Computed values

When (Sc, Nb) co-doped SrTiO3 perovskite (1 Sc and 1 Nb on Ti sites per 4 f.u.) (stress-free P1 cell, most stable ordering found, pseudocubic frame with a ≤ b ≤ c, single-domain state at 0 K, strain held fixed) is calculated with r2SCAN+rVV10 with PBEsol's Born charges and ε∞ (remark: this method missed its lab check; a very soft mode makes the permittivity uncertain along one axis; functionals disagree on how polar it is; the cell is polar, so this may be a frozen ferroelectric's response; omits the quantum motion that keeps real SrTiO3 non-polar), the smallest eigenvalue of the static dielectric tensor is 85.3, the second-largest principal static dielectric constant is 130 and the largest principal zero-frequency dielectric constant is 166.
We ran LDA on anatase-phase TiO2 in which hafnium replaces 4 of the titanium atoms in 8 formula units (single SQS, zero stress, space group P21, ideal anatase axes with a ≤ b, single domain at 0 K and constant strain) (remark: the same calculation in r2SCAN+rVV10 missed its lab check; a very soft mode makes the permittivity uncertain along one axis; the cell is polar, so this may be a frozen ferroelectric's response) and found that its smallest eigenvalue of the static dielectric tensor is 16.9, its second-largest principal static dielectric constant is 108 and its largest principal zero-frequency dielectric constant is 125.